Simulation summary

compound  symmetry  case  method  remark  result
bare Cu(111)  -  ordered monolayer of the phosphonic acid C12H27O3P (R-PO(OH)2 → RPO3* + H2, R = dodecyl), 4.55 molecules per nm², 1 per cell  optB88-vdW on rev-vdW-DF2 geometries  not checked against measurements; noisy by about 0.05 eV  work function of the surface without the monolayer 5.09 eV
β-Si3N4  -  point defect Ir(Si), μ_tot(q = -1) = 2 μB, μ_tot(q = -2) = 1 μB  r2SCAN  the spin is unsure; such values missed their lab check  lattice relaxation energy in charge state -1, starting from the relaxed structure of charge state -2 0.83 eV; Huang–Rhys factor S for relaxation in charge state -1 from the geometry of charge state -2 41; effective phonon energy at charge -1, -1/-2 configuration coordinate 16 meV; lattice relaxation energy in charge state -2, starting from the relaxed structure of charge state -1 0.77 eV; Huang–Rhys factor S for relaxation in charge state -2 from the geometry of charge state -1 28; effective phonon energy at charge -2, -1/-2 configuration coordinate 22 meV
a free-standing (-111) film of 6 cation layers cut from monoclinic (P21/c) HfO2  -  bare, doped with 1 Ti for Hf per 44 Å² cell, dopants in the second cation layer  one-shot HSE06 on r2SCAN+rVV10 orbitals and geometries  not checked against measurements; the k-mesh can miss a band edge  depth of the valence band maximum below the vacuum level of the face near the dopants 7.57 eV; ionization potential on the side away from the dopants 7.53 eV; E_vac − E_CBM at the surface near the dopants 2.89 eV; depth of the conduction band minimum below the vacuum level of the far face 2.85 eV; theoretical bandgap energy (counting any surface states) 4.68 eV
AlO adsorbed on Mo(321)  -  -  RPBE//rev-vdW-DF2  the same calculation in rev-vdW-DF2 missed its lab check  E_form (ref. Al(s), H2O(g), H2(g)) -2.71 eV
clean ruthenium (0001) surface  -  methoxo(methyl)bis(methylcyclopentadienyl)hafnium adsorbed on a full inhibitor layer of aniline (bound by aniline → C6H6N* + ½ H2; 1.9 per nm²), less one molecule per cell,, 1.57 nm² periodic slab model  r2SCAN+rVV10  not checked against measurements  molecular ΔE_ads (negative for binding) -1.75 eV
bixbyite In2O3  -  Ti(In)–O(i) complex, charge 0, spin 1/2, on the In site with 6 O at a mean 2.19 Å, about C1 symmetry, nucleus: In with 6 O at 2.12 to 2.20 Å, 3.76 Å from the atom with the most spin  HSE06  this charge is never the stable one; the isotropic part lacks core polarization  smallest-magnitude principal component of the indium-115 hyperfine interaction -43.2 MHz; A(¹¹⁵In) principal value (second largest in magnitude) -48.9 MHz; ¹¹⁵In hyperfine A-tensor eigenvalue with the largest absolute value -49.4 MHz
orthorhombic Ru5 Si3  Pbam  cell edges c, a, b in order of increasing length  r2SCAN  -  lattice constant a 5.233 Å; b lattice parameter 9.785 Å; cell parameter along the c axis 4.020 Å
reaction Sc(Me-amd)3(g) + 3 Al(CH3)3(g) → Al3Sc(s) + 3 CH3CHNCH3(g) + 9/2 C2H4(g) + 3 HCN(g) + 6 H2(g)  -  Me-amd: N,N'-dimethylacetamidinate  RPBE//rev-vdW-DF2  this method missed its lab check, putting depositions too far uphill  ΔE_elec of reaction 10.98 eV; ΔrG at 200 °C, pi = 1 bar for every gas 2.22 eV; ΔrG at 300 °C, pi = 1 bar for every gas 0.69 eV; ΔrG at 400 °C, pi = 1 bar for every gas -0.83 eV
pre-reaction complex of the gas-phase ligand exchange InCl3 + Zn(C2H5)2 → In(C2H5)Cl2 + Zn(C2H5)Cl  -  singlet state  PW6B95-D3(BJ)//ωB97X-D3(BJ)  not checked against measurements  relative enthalpy ΔH at 298 K (isolated reactants taken as zero) -37.2 kJ/mol
aqueous cleavage of the Si-Si bond of SiH-Si across the dimer of a nine-atom cage cut from Si(100) and capped with H (a cluster model of silicon) by F⁻  -  3 added explicit waters, c(etchant) = 1 mol/L, associative path instead of the lowest path located  PBE0-D3(BJ)/SMD//B3LYP-D4  this method missed its lab check; rough, as a constrained structure stands in for a saddle  Gibbs energy of activation at 25 °C taken as the largest increase from the reactants or any preceding minimum 92.9 kJ/mol
gas-phase dissociation Mo(MeCp)(CO)2(NO) → Mo(MeCp)(CO)2 + NO  -  -  B2GP-PLYP-D3(BJ)//ωB97X-D3(BJ)  not checked against measurements  dissociation energy at 0 K 4.01 eV
N on O's site in amorphous In-Ga-Zn oxide (In:Ga:Zn = 1:3:2)  -  at an O site originally bonded to Ga at 1.85 Å, In at 2.09 Å, In at 2.09 Å  DD-PBE0  a learned potential made the glass; not checked against measurements, and a related check on crystals missed; one site in one model  O vacancy filling energy relative to ½N2 (q = 0 empty, q = -1 filled, EF at the CBM, negative if exothermic) 0.00 eV; O vacancy filling energy relative to ½N2 (q = +2 empty, q = -1 filled, EF at the CBM, negative if exothermic) -1.12 eV
gas-phase reaction Co(MeCp)2 + H2O → Co(MeCp)(OH) + MeCpH  -  -  transition-state theory on r2SCAN-D4//PBE0-D3(BJ)  not checked against measurements; the saddle lies below the separated products; a ground state's spin is unsure; the products need a change of spin; the barrier from the reactants' complex may be much higher  log10 of the effective first-order rate constant in s⁻¹ for 100 Pa of coreactant at 200 °C -8.1; log10 of the effective first-order rate constant in s⁻¹ for 100 Pa of coreactant at 300 °C -6.3; log10 of the effective first-order rate constant in s⁻¹ for 100 Pa of coreactant at 400 °C -5.0
amorphous Ga-Zn oxide (Ga:Zn = 1:2)  -  O atom (neighbours Zn at 1.95 Å (which has 4 O), Zn at 1.96 Å (3 O), Zn at 1.97 Å (4 O), Zn at 2.00 Å (4 O); 3.31 Å from the defect) at an O vacancy (charge +1; the missing O was bonded to 4 Zn; nearest metals Zn at 1.7 Å, Zn at 2.1 Å, Zn at 2.1 Å, Zn at 2.6 Å and Zn at 3.2 Å)  HSE06 on r2SCAN geometries  not checked against measurements; a learned potential made the glass; this form is never the stable one in HSE06  Fermi contact coupling A_iso of ¹⁷O -43.9 MHz; principal ¹⁷O HFCC (smallest in magnitude) -37.0 MHz; oxygen-17 principal hyperfine parameter A of intermediate magnitude -37.3 MHz; largest-magnitude ¹⁷O A-tensor principal component -57.5 MHz
Si vacancy close to the interface of a Si0.75Ge0.25 epilayer pseudomorphically strained to Si(001)  -  interface 1, 4.8 Å into Si0.75Ge0.25, 4×Si coordination  r2SCAN  one site in one model; a nearby site is lower; a lower state of another sort isn't counted; includes a wider rearrangement of the stack; the same calculation in HSE06 missed its lab check  0/-1 CTL relative to the Si0.75Ge0.25 VBM 0.31 eV; -1/-2 CTL relative to the Si0.75Ge0.25 VBM 0.54 eV
interstitial H in amorphous In-Ga-Zn oxide (In:Ga:Zn = 2:2:1)  -  168-atom sample no. 6, Fermi level at the conduction band minimum, against ½H2  HSE06 (relaxed in HSE06)  a learned potential made the glass; not checked against measurements; includes a lasting rearrangement of the glass  defect formation energy at the lowest-energy site (q = -1, OH beside two trapped electrons) -0.04 eV
Pca21-phase ZrO2 with germanium on 6.25% of its cation sites and charge-uncompensated vacancies on 3.12% of its O sites  -  stress-free cell, one SQS of composition Zr30Ge2O62, uniform +P to -P reversal, polar ↔ spacer layers  r2SCAN+rVV10  -  average anion displacement relative to the cations 0.480 Å; effective charge per anion over the polarization reversal path -1.95 e
InMe3 adsorbed on bare Pd(111)  -  coverage 0.95 per nm², reacted: split into InCH3 (on Pd) and 2 × CH3 (on Pd), 2 In-C bonds opened  r2SCAN+rVV10  -  non-local van der Waals contribution to the adsorption energy -0.63 eV
gas-phase dissociative electron attachment e⁻ + HfCl(OMe)2 → HfCl(OMe)⁻ + OCH3  -  -  B2GP-PLYP-D3(BJ)//ωB97X-D3(BJ)  not checked against measurements  0 K thermochemical limit for the reaction 4.41 eV
a free-standing (010) film of 2 cation layers cut from polar orthorhombic (Pca21) HfO2  -  polar axis c, with 2 H2O taken up on each face per 26 Å² cell  one-shot HSE06 on r2SCAN+rVV10 orbitals and geometries  not checked against measurements; sensitive to the arrangement of H; the k-mesh can miss a band edge  electron affinity measured from the bulk EC to the mean of the two surface vacuum levels 1.52 eV
tetragonal Al3 Ti1  I4/mmm  free-standing (001) nanofilm (thickness 1.93 nm), D022 structure, 9 atomic layers, both faces Al-terminated, 300 K, current along [010]  r2SCAN  not checked against measurements  ballistic conductance per unit width at E − EF = -0.2 eV 10.1 G₀/nm; ballistic conductance per unit width at E − EF = -0.1 eV 9.31 G₀/nm; ballistic conductance per unit width at E − EF = +0.1 eV 9.04 G₀/nm; ballistic conductance per unit width at E − EF = +0.2 eV 9.67 G₀/nm
gas-phase dissociative ionization e⁻ + SnMe(NH2)3 → SnMe(NH2)2 + NH2⁺ + 2 e⁻  -  -  PBE0-D3(BJ)//ωB97X-D3(BJ)  not checked against measurements  0 K thermochemical limit for the reaction 14.11 eV
4H-SiC  P63mc  B on Si's site next to N on C's site, 4H polytype, charge 0, on the Si site with 4 C at 1.89 to 1.90 Å and the C site with 4 Si at 1.88 to 1.90 Å, atom: N with 3 Si at 1.80 Å, part of the defect  HSE06 ΔSCF on r2SCAN geometries  such values missed their lab check  N 1s core-level binding energy shift relative to substitutional N on the C site in charge state +1 -1.69 eV
Ag  -  Fuchs–Sondheimer p = 0, no grain-boundary scattering, averaged over orientations  RPBE + a Boltzmann size-effect model  not checked against measurements  295 K resistivity of a square nanowire, 5 nm × 5 nm cross-section 19.6 uOhm cm; 295 K resistivity of a square nanowire, 10 nm × 10 nm cross-section 10.9 uOhm cm; 295 K resistivity of a square nanowire, 20 nm × 20 nm cross-section 6.52 uOhm cm; 295 K resistivity of a square nanowire, 50 nm × 50 nm cross-section 3.84 uOhm cm